Compound, Symmetry, System, Functional, Remark, "Lowest principal value of the elastic dipole (positive if it expands the crystal) (charge +3, Fermi level at the valence band top) [eV]", "Middle principal value of the elastic dipole (positive if it expands the crystal) (charge +3, Fermi level at the valence band top) [eV]", "Highest principal value of the elastic dipole (positive if it expands the crystal) (charge +3, Fermi level at the valence band top) [eV]"
monoclinic HfO2, P21/c, "Si on Hf's site next to interstitial Cu, in its lowest form at each charge", DFT-HSE06, not checked against measurements, -9.2, 6.6, 14.2